## amorphous In-Zn oxide (In:Zn = 2:1), O atom (bonded to 3 In and 1 Zn; 3.75 Å from the defect) at an O vacancy (charge +2; the missing O was bonded to 4 In; nearest metals In at 2.4 Å, In at 2.4 Å, In at 2.7 Å, In at 2.9 Å and Zn at 3.6 Å)
HSE06 on r2SCAN geometries results
remark: such values missed their lab check; a learned potential made the glass
quadrupole coupling C_Q of ¹⁷O: 3.39 MHz